Crystal & Case & Method & Separation of the hydrogen and nitrogen atoms between which the reaction forms a bond [angstrom] & H-N MBO (bond formed on reaction) \\
\hline
reactant complex of the gas-phase protolysis Ta((CH3)3CN)(N(CH3)2)3 + H2O2 → Ta((CH3)3CN)(N(CH3)2)2(OOH) + HN(CH3)2 & singlet & ωB97X-D3(BJ) & 1.60 & 0.17 \\